Computed values

SiH3SiHSiH3/CH3-covered tetragonal WSi2(112) (Si-terminated, 4.8 CH3/nm²), lateral cell area: 1.24 nm²; rev-vdW-DF2 (remark: the layer rearranges into a higher form than its reference, and a lower one may exist); minimum Si(ads)-Si(surf) bond distance 2.38 Å; longest Si-H bond length in the adsorbate 1.51 Å; d(Si–Si) in the adsorbate 2.35 Å
SiH3SiHSiH3/TaSi2(10-12) (Si termination, CH3 precoverage 7.9 nm⁻²), lateral cell area: 1.53 nm²; rev-vdW-DF2 (remark: the surface itself rearranges; the layer rearranges into a higher form than its reference, and a lower one may exist; an adsorbed state may be short-lived; the layer has a lower arrangement that the search missed); minimum Si(ads)-Si(surf) bond distance 2.38 Å; d_min(Si–Ta), adsorbate Si to surface Ta 2.62 Å; d_min(H–Ta), adsorbate H to surface Ta 1.85 Å; longest Si-H bond length in the adsorbate 1.86 Å; d(Si–Si) in the adsorbate 2.35 Å